First-principles data

Crystal & Symmetry & Case & Method & Remark & Result \\
\hline
bixbyite indium oxide & - & O–Zr complex ($\mathrm{O_{i}}$–$\mathrm{Zr_{In}}$), charge 0, spin 1/2, on the In site with 6 O at a mean 2.19 Å, about C1 symmetry, nucleus: In with 6 O at 2.12 to 2.27 Å, 2.59 Å from the atom with the most spin & r2SCAN on HSE06 geometries & this charge is never the stable one; the sign means little, as η is near 1 & quadrupolar coupling constant C$_{Q}$ of ¹¹⁵In 150 MHz \\
wurtzite ZnO with Na on 8.33% of the cation sites and Sc on 8.33% of the cation sites & - & stress-free, one quasi-random Zn40Na4Sc4O48 cell, lowest unconstrained path found for polarization reversal in 48 formula units & r2SCAN meta-GGA & not checked against measurements; its saddle is one of uniform reversal & switching barrier E$_{b}$ 57.3 meV per formula unit \\
cubic ruthenium aluminide & Pm$\bar{3}$m, #221 & Hf diffusion via vacancies, from substitutional Hf on the Ru sublattice plus an Ru vacancy, the most stable pair having Hf on an Al site & r2SCAN meta-GGA & - & Q$_{Bader}$(Hf), lowest-energy state 1.49 e; magnetic moment of the hafnium atom in the minimum-energy configuration 0 μB; relaxation volume Ω$_{rel}$ of the lowest-energy state 8.9 Å^3; minimum Hf-Ru distance in the ground state 2.59 angstrom; minimum Hf-Al distance in the ground state 2.84 angstrom \\
dissociation of adsorbed Si$_{3}$H$_{8}$ into SiH$_{3}$SiH$_{2}$SiH$_{2}$* and H* on Si-terminated Mo$_{3}$Si(110) bearing 3.7 PF$_{3}$ per nm² & - & surface cell area 1.35 nm² & harmonic transition-state theory on rev-vdW-DF2 & this method missed its lab check on clean surfaces' barriers; the layer rearranges into a higher form than its reference, and a lower one may exist & log10 k$_{fwd}$ (s⁻¹) at 200 °C 12.3; log10 k$_{fwd}$ (s⁻¹) at 300 °C 12.5; log10 k$_{fwd}$ (s⁻¹) at 400 °C 12.6; base-10 logarithm of the per-site reverse rate constant in s⁻¹ at 300 °C and unit coverages 9.2; log10 of the probability of reaction per impinging gas molecule at 300 °C, provided the layer does not block it 0.0 \\
magnesium on the indium site near the interface of a-HfO$_{2}$ on a-In$_{3}$GaZn$_{2}$O$_{8}$ & - & 1.1 Å into the amorphous In3GaZn2O8 from interface 2, at a site bonded to 6 O, Fermi level at the VBM of amorphous In3GaZn2O8, against hcp Mg and tetragonal In & r2SCAN meta-GGA & one site in one model; not checked against measurements & formation energy (q = -1) -0.28 eV \\
one added water molecule (whole or as two hydroxyls) in amorphous In-Zn oxide (In:Zn = 1:3) & - & Fermi level at the conduction band minimum, against water vapour & HISS & a learned potential made the glass; not checked against measurements, and a related check on crystals missed; without dispersion & standard deviation of the hydroxyl-pair formation energy over sites neighbouring voids, charge 0 0.32 eV \\
trigonal divanadium nitride & P$\bar{3}$1m, #162 & Ga diffusion via vacancies, on the V sublattice, in a pair with one V vacancy & PBEsol on r2SCAN geometries & not checked against measurements; activation energies built on it missed their lab check & migration barrier within the (001) plane 2.87 eV; upper bound on the 3D migration barrier 2.98 eV; maximum saddle-point energy of the dopant-moving jumps, with the lowest dopant–vacancy pair as zero 0.60 eV \\
zinc-blende gallium phosphide & - & Sr-for-Ga substitution ($\mathrm{Sr_{Ga}}$) & r2SCAN meta-GGA & - & Bader charge of the Sr atom in charge state +1 1.42 e; Bader charge of the Sr atom in charge state 0 1.38 e; Bader charge of the Sr atom in charge state -1 1.38 e \\
amorphous In-Ga-Zn-O (In:Ga:Zn = 3:2:1) & - & O atom (bonded to 3 In and 1 Ga; 2.99 Å from the defect) (the higher in shift of 2 such) at an O vacancy (charge 0; the missing O was bonded to 3 In and 1 Ga; nearest metals In at 1.9 Å, In at 2.1 Å, In at 2.4 Å, Ga at 2.4 Å and Ga at 3.7 Å) & r2SCAN meta-GGA & not checked against measurements; a learned potential made the glass; it may ionize in a larger cell; with the core hole its sign may differ & initial-state O 1s binding energy relative to the average for oxygen in the defect-free film -0.03 eV; initial-state ΔBE(O 1s) vs. the same atom without the defect -0.08 eV \\
H_i near the interface of Al$_{0.5}$Ga$_{0.5}$N grown pseudomorphically on GaN(0001) & - & 6.3 Å deep on the Al$_{0.5}$Ga$_{0.5}$N side of interface 1 with Ga-polar (0001) GaN, q = +1: 1 Ga + 1 N neighbours, q = -1: 1 Al + 2 Ga neighbours & HSE06 hybrid DFT & one site in one model; shallow levels aren't counted; its depth differs with its charge & stable defect charge at E$_{F}$ − E$_{V}$ = 0, with E$_{V}$ that of GaN 1 e; q(E$_{F}$ = E$_{CBM}$), GaN -1 e \\
α-Al$_{2}$O$_{3}$(1$\bar{1}$02) (hydroxylated, terminal OH: 4.1 nm⁻², bridging OH: 4.1 nm⁻²) & - & band of the O-H stretch of hydrogen-bonded OH bonded to three Al (the highest in wavenumber of 3 such; one mode per cell) at the reacting site after the step O-H* + SiMe3(NMe2) → O-SiMe3* + HNMe2, cell area 1.2 nm² & r2SCAN+rVV10 & such values missed their lab check in r2SCAN+rVV10; the product may have lower forms & harmonic vibrational wavenumber ν̃ 2993 cm⁻¹; harmonic frequency of the deuterated isotopologue (D replacing H) 2185 cm⁻¹ \\
GaN/SiO$_{2}$ heterostructure formed on the polar surfaces of GaN & - & Ga atom (bonded to 1 O at 1.79 Å and 2 N at 1.84 to 1.85 Å; bonded to the added O; 0.9 Å into the GaN from the interface at the Ga face (0001) of GaN) at a Ga dangling bond (backed by three N) with added O (charge +1; 0.3 Å into the GaN from the interface at the Ga face (0001) of GaN) in a stack & r2SCAN ΔSCF on HSE06 geometries & atoms' shifts narrowly missed their lab check; one small model of the interface & Ga 2p XPS chemical shift relative to the average binding energy inside defect-free GaN 1.24 eV \\
fluorinated anatase TiO$_{2}$(101) with 5.2 terminal and 5.2 bridging F per nm² & - & etch step *TiF + HCl(g) → *TiF-Cl + H (on 1 O), where Cl is shared with Ti (HCl splitting its H-Cl bond), at a site with one Ti that starts bonded to O at 1.86, O at 1.93, O at 1.93, O at 1.96, O at 2.00 and F at 1.98 Å, 1.16 nm² cell & r2SCAN+rVV10 & - & ZPE correction to the activation energy from the adsorbed state -0.02 eV; ZPE correction to the transition-state energy relative to the separated reactants 0.02 eV; zero-point energy correction to the adsorption energy prior to reaction 0.03 eV; ΔE$_{ZPE}$ for forming the product from the separated reactants 0.18 eV \\
zinc-blende ZnS & F-43m & interstitial Ti & HSE06 hybrid DFT & a lower state may be missing; a charge may not be stable; a further charge may be stable; this method missed its lab check & most positive stable charge state 4 e \\
β-silicon nitride & P6$_{3}$/m, #176 & Hg-for-Si substitution ($\mathrm{Hg_{Si}}$), charge +1, spin 3/2, about C1 symmetry, nucleus: Si with 4 N at 1.71 to 1.75 Å, 4.2 Å from the atom with the most spin, mean of 2 alike & PBEsol on HSE06 geometries & the ground state is unsure; the isotropic part lacks core polarization & ²⁹Si a$_{iso}$ 5.23 MHz; A$_{dip}$(²⁹Si) (A∥ = A$_{iso}$ + 2A_dip) 0.14 MHz \\
amorphous InGaO_x (In/Ga = 2/1) & - & In atom (bonded to 6 O; 2.69 Å from the defect) at interstitial H (charge +1; as a hydroxyl; nearest metals Ga at 2.6 Å, In at 2.7 Å, In at 2.8 Å, In at 2.8 Å and Ga at 3.1 Å) & r2SCAN meta-GGA & not checked against measurements; a learned potential made the glass; without the cell's charged background, about 0.2 eV higher per unit of positive charge; with the core hole its sign may differ & initial-state In 1s binding energy relative to the average for indium in the defect-free film 0.47 eV; initial-state ΔBE(In 1s) vs. the same atom without the defect 0.29 eV \\